[r2SCAN+rVV10] Na2SbBr4 (I4/mmm): least plasma energy over polarisations = 0.11 eV, share of sunlight that a flat surface absorbs = 45 %, plasmonic quality −ε1/ε2 at 633 nm = 1.05, reflectance at 633 nm = 65 %